Calculated properties

- In3Al2P3As2 [Imm2], +2% biaxial strain in the (001) plane: DFT-HSE06 lattice constant a 4.180 Å, lattice constant b 4.190 Å, lattice constant c 28.47 Å, density 4.270 g/cm³, mean distance to the nearest neighbour 2.508 Å, shortest distance from P to its first shell of neighbours 2.427 Å
- InCdBiCl<sub>6</sub> [P312, No. 149]: DD-r2SCANH computed band gap 4.8 eV
- Ga<sub>3</sub>TeSe<sub>2</sub> [Cm, No. 8]: DFT (LDA) (remark: doubtful: it includes the strain energy of another functional's geometry) formation energy -0.5 eV/atom
- Ta<sub>3</sub>Ti<sub>2</sub>N<sub>5</sub> [P-6m2, No. 187]: OFR2 density of states within about 0.2 eV of the Fermi level 0.300 states/eV per atom, spin polarisation near the Fermi level -18.84 %, largest spin moment on one atom 0.588 μB
- Ir3Cu [Pmmm]: HSE03 lowest optical phonon at the zone centre (negative if imaginary) 120.0 cm⁻¹
- ordered Mg<sub>0.2</sub>Hg<sub>0.8</sub>Se [I-4m2, No. 119]: DFT-HSE06 computed smallest direct gap 0.426 eV
- NiSi<sub>2</sub> [Fm-3m, No. 225], +4.5% shear deformation between [110] and [001]: DFT-HSE06 lowest optical phonon at the zone centre (negative if imaginary) 290.9 cm⁻¹
- A15 Mo<sub>3</sub>Ge [Pm-3n, No. 223]: DFT-r2SCAN highest zone-centre vibration of the computed cell 262.0 cm⁻¹